Calculated properties

When Zn₆SiGeO₂ (space group Imm2) is calculated with DFT-PBE, the E_f is -0.22 eV per atom.
When Sr2MnO4 (space group I4/mmm) is calculated with DFT-r2SCAN, the E_f is -2.81 eV per atom.
When Ta3CP2 (space group R32) is calculated with PET-OMat-S (machine-learned potential), the E_f is -0.54 eV per atom.
We ran AM05 on Ca₃In₂ (space group P4/mbm) and found that its E_f is -0.42 eV per atom.
When Sb₃Al₃PAs₅ (space group P3m1) is calculated with DFT-PBE, the E_f is -0.06 eV per atom.
We ran DFT (LDA) on HfTaGe2 (space group P4/mmm) and found that its E_f is -0.31 eV per atom.
When Pb₂Ag₂CTe (space group P6̄m2) is calculated with PW91 (remark: doubtful: it includes the strain energy of another functional's geometry), the E_f is 0.80 eV per atom.
We ran DFT-r2SCAN on Au3NiCu4Sn4 (space group Amm2) (remark: doubtful: it includes the strain energy of another functional's geometry) and found that its E_f is -0.06 eV per atom.
When Sc₂Pd₂Pb (space group P4/mbm) is calculated with DFT-r2SCAN (remark: doubtful: it includes the strain energy of another functional's geometry), the E_f is -0.81 eV per atom.
When BaPbTiSnO6 (space group P42/mmc) is calculated with TPSS (remark: doubtful: it includes the strain energy of another functional's geometry), the E_f is -2.33 eV per atom.
When MoSeTe (space group P6̄m2) is calculated with DFT (LDA) (remark: doubtful: it includes the strain energy of another functional's geometry), the E_f is -0.48 eV per atom.
When CaLa2SnO6 (space group P21/c) is calculated with DFT-PBE, the E_f is -2.74 eV per atom.
We ran DFT-PBEsol on a sheet of chromium(III) iodide and found that its E_f is -0.62 eV per atom.
When Ag₃In₃AuSb (space group Pmm2) is calculated with DFT-PBEsol, the E_f is -0.01 eV per atom.
We ran PET-OMat-S (machine-learned potential) on Ni₃AgCu₂Bi₂ (space group Pmm2) and found that its E_f is 0.19 eV per atom.
We ran PBE+D3(BJ) on NbSTe (space group P-6m2) and found that its E_f is -0.77 eV per atom.
When Mg₂ZrSnO₆ (space group I4/m) is calculated with revTPSS (remark: doubtful: it includes the strain energy of another functional's geometry), the E_f is -2.33 eV per atom.
We ran PW91 on Heusler Ni₂MnGe and found that its E_f is -0.20 eV per atom.
When Li₆NBr₃ (space group I4/m) is calculated with PBEsol+D3(BJ), the E_f is -1.37 eV per atom.
When TiMo₃Se₈ (space group P6̄m2) is calculated with optB88-vdW, the E_f is -0.74 eV per atom.
When Al3B5N8 (space group Pm) is calculated with r2SCAN+rVV10 (remark: doubtful: it includes the strain energy of another functional's geometry), the E_f is -1.09 eV per atom.
When magnesium zirconate (space group I4/mcm) is calculated with SCAN (remark: doubtful: it includes the strain energy of another functional's geometry), the E_f is -3.08 eV per atom.
We ran DFT-PBE on PdFe2CoNi8 (space group P4/mmm) and found that its E_f is -0.04 eV per atom.
We ran MACE-MPA-0 (machine-learned potential) on LuSi₂TaO₈ (space group I4̄) and found that its E_f is -3.09 eV per atom.
We ran DFT-r2SCAN on rutile hafnia (remark: doubtful: it includes the strain energy of another functional's geometry) and found that its E_f is -3.89 eV per atom. Measurements on HfO2 (monoclinic, P21/c) find a formation enthalpy of -1117.6 kJ/mol (298 K, combustion calorimetry).
We ran optB88-vdW on W₂MoReS₈ (space group Imm2) and found that its E_f is -0.91 eV per atom.
We ran PBE+U on RbFeAsO₄ (space group Pna2₁) and found that its E_f is -1.88 eV per atom.
We ran DFT-r2SCAN on Hf₅SiN₈ (space group I4̄) (remark: doubtful: it includes the strain energy of another functional's geometry) and found that its E_f is -1.66 eV per atom.
When Ga₄P₃As (space group Amm2) is calculated with DFT-PBEsol, the E_f is -0.38 eV per atom.
We ran DFT (LDA) on ZrSSe (space group P-3m1) (remark: doubtful: it includes the strain energy of another functional's geometry) and found that its E_f is -1.52 eV per atom.
We ran DFT-PBE on Y4PS3 (space group Pm-3m) and found that its E_f is -1.97 eV per atom.
When WSe3 (space group P4/mbm) is calculated with DFT (LDA), the E_f is 0.17 eV per atom.